formula  space group  case  theory  Em(V_Li) [eV]
Li2BeSiS4  I-4  ion: Li, by: vacancy, directions: 1  r2SCAN (on a learned potential's structures, which DFT didn't relax again where its forces were small, with any size correction from that potential's own relaxations)  0.28